Simulation summary

monoclinic HfO2 [P21/c], C on O's site next to Si on Hf's site, charge +3, at a 3-fold site of O, C1 symmetry, local vibrational mode: the 2nd highest of 2, mainly a stretch of O-C; RPBE at r2SCAN's lattice (remark: its lab check passed, but had no case like this); harmonic wavenumber: 1057 cm-1
the reaction Ti(N(CH3)2)2(NH)Cl* → Ti(N(CH3)2)2Cl* + NH* on N/Ti-terminated TiN(100); rev-vdW-DF2 (remark: this method puts whole depositions too far uphill); reaction energy (each species adsorbed separately): 2.15 eV
Nb [Im-3m, no. 229], Nb-site Al at the energy barrier top for 1/2[1-11] shear on (110); PBEsol on r2SCAN geometries (remark: not checked against measurements); segregation energy (on the site nearest the fault plane, negative if bound): -0.011 eV
indium gallium oxide (amorphous, 3 In per 1 Ga), O vacancy (charge +1; the missing O was bonded to 2 In and 1 Ga; nearest metals Ga at 1.8 Å, In at 2.1 Å, In at 2.7 Å, In at 2.9 Å and In at 3.7 Å); r²SCAN (remark: not checked against measurements; a learned potential made the glass; this form is never the stable one in HSE06); standard deviation of the whole ESR pattern from In, Ga and H hyperfine splittings: 79.3 mT; standard deviation of the whole ESR pattern from In, Ga and H hyperfine splittings (without the nucleus that adds most): 34.8 mT; participation ratio of the spin (as a share of a cell of about 180 atoms): 0.039
a-InGaZnO4 (low density, 5.24 g/cc), O atom (bonded to 2 In, 1 Ga and 1 Zn; 3.90 Å from the defect) at interstitial H (charge -1; as a hydroxyl; nearest metals Ga at 2.3 Å, Zn at 2.6 Å, Ga at 2.7 Å, Ga at 3.0 Å and In at 3.6 Å); r²SCAN (remark: such values missed their lab check; a learned potential made the glass; metals trap two of the electrons, and in HSE06 such forms are almost never as stable as charge +1); quadrupole coupling C_Q of ¹⁷O: -3.22 MHz; field-gradient asymmetry η: 0.62
Mo [Im-3m, no. 229], silver–vacancy pair, minimum-energy geometry along the jump path; r²SCAN (remark: the same calculation in PBEsol missed its lab check); lowest principal value of the elastic dipole (positive if it expands the crystal): -10.7 eV; middle principal value of the elastic dipole (positive if it expands the crystal): -6.8 eV; highest principal value of the elastic dipole (positive if it expands the crystal): -6.8 eV
ZrSi [Cmcm, no. 63], migration of a lattice Zr atom into a neighboring V_Zr site, jump distance 3.38 Å, fractional displacement (-0.5, -0.21, -0.5); RPBE + a wind-force scattering model (remark: the same calculation in r2SCAN missed its lab check; its sign is often wrong in transition metals); electron-wind coefficient K, the wind's effective charge times the resistivity (negative if pushed along the electron flow) (current along the jump): 162 μΩ cm
L12 Ir3V, DFT-r2SCAN optimised crystal structure; r2SCAN with spin–orbit coupling + Boltzmann transport with a constant mean free path (remark: not checked against measurements); transverse orbital magnetoresistance Δρ/ρ (averaged over three axes, with field times mean free path at 100 T nm): 0.61 %; transverse orbital magnetoresistance Δρ/ρ (averaged over three axes, with field times mean free path at 1000 T nm): 27 %; longitudinal orbital magnetoresistance Δρ/ρ (averaged over three axes, with field times mean free path at 100 T nm): 0.11 %; longitudinal orbital magnetoresistance Δρ/ρ (averaged over three axes, with field times mean free path at 1000 T nm): 2.7 %
HfO2/SiO2 on Si0.75Ge0.25(001) pseudomorphically strained to Si, O atom (bonded to 2 Si at 1.61 to 1.68 Å with an angle of 139°; 1.6 Å from the defect's centre; 0.2 Å into the Si0.75Ge0.25 from the Si0.75Ge0.25/SiO2 interface at the channel's upper face) at a Si dangling bond (backed by one Ge, one O and one Si) (charge +1; 0.9 Å into the Si0.75Ge0.25 from the Si0.75Ge0.25/SiO2 interface at the channel's upper face) in a stack; HSE (remark: one small model of the interface; the alloy is an ordered stand-in); intrinsic-atomic-orbital (IAO) charge of O (ground state): -0.86 e
bare Ru(0001) slab, dicarbonyl(cyclopentadienyl)cobalt adsorbed on a full inhibitor layer of acetylacetone (enol) (bound by Hacac → C5H7O2* + ½ H2; 2.5 per nm²), 1.57 nm² periodic slab model; optB88-vdW//r2SCAN+rVV10 (remark: not checked against measurements; it binds more strongly between the inhibitors); molecular adsorption energy (negative if bound): -0.83 eV
TaN [P-6m2, no. 187], freestanding 1.27-nm-thick (10-10)-oriented thin film, 10 atomic layers thick, inequivalent surfaces, Ta termination on top; r²SCAN (remark: not checked against measurements); excess energy over the bulk crystal (0 K): 0.322 eV/atom; excess energy per nominal surface area (0 K): 3.04 J/m²
indium gallium oxide (amorphous, 1 In per 1 Ga), O atom (neighbours Ga at 1.89 Å (which has 5 O), In at 2.13 Å (5 O), In at 2.14 Å (6 O)), melt-quench model no. 4, without defects; HSE06 ΔSCF on r2SCAN geometries (remark: not checked against measurements; a learned potential made the glass); core-level O 1s binding-energy shift (relative to its element's mean in the defect-free film): -0.86 eV
native copper oxide modeled as Cu2O(100) with 5.6 bridging OH nm⁻², reaction O-H* + Ru(tmm)(CO)3 → O-Ru(CO)3(tmm·H)* (Ru(tmm)(CO)3 = tricarbonyl(trimethylenemethane)ruthenium) at a full inhibitor layer of bis(dimethylamino)dimethylsilane (bound by SiMe2(NMe2)2 + H* → SiC4H12N* + C2H7N; 1.4 per nm²), 1.43 nm² periodic slab model; r2SCAN+rVV10; Bader charge of the reacting O atom at the transition state: -1.12 e; Bader charge of the reacting H atom at the transition state: 0.43 e; Bader charge of the reacting Ru atom at the transition state: 1.03 e; Bader charge of the reacting C atom at the transition state: -0.20 e
Al2Cu [I4/mcm, no. 140], argon trapped by the aluminum vacancy, Ar next to 11 Al and 4 Cu, including the vacancy's formation, Ar taken from Ar gas, removed Al referred to the pure element; PBEsol on rescaled r2SCAN geometries (remark: not checked against measurements); solution energy (without zero-point energy): 4.68 eV; solution energy (with zero-point energy from r2SCAN): 4.72 eV
amorphous In-Ga-Zn oxide (In:Ga:Zn = 2:1:1), O atom (bonded to 1 In and 2 Ga; 3.38 Å from the defect) at an O vacancy (charge 0; the missing O was bonded to 1 In, 1 Ga and 2 Zn; nearest metals In at 1.5 Å, Ga at 1.8 Å, Zn at 1.8 Å, Zn at 2.8 Å and Ga at 3.7 Å); r²SCAN (remark: such values missed their lab check; a learned potential made the glass; the sign means little, as η is near 1); quadrupole coupling C_Q of ¹⁷O: 4.93 MHz; field-gradient asymmetry η: 0.93
an isolated pair of neutral Ni and Bi atoms, lowest electronic state found, relative to the separate atoms; scalar-relativistic LDA (remark: not checked against measurements; lacks spin-orbit coupling, which matters here); interaction energy (1 Å apart): 192.2 eV; interaction energy (1.1 Å apart): 119.6 eV; interaction energy (1.2 Å apart): 74.44 eV; interaction energy (1.3 Å apart): 46.01 eV; interaction energy (1.4 Å apart): 28.04 eV; interaction energy (1.5 Å apart): 16.53 eV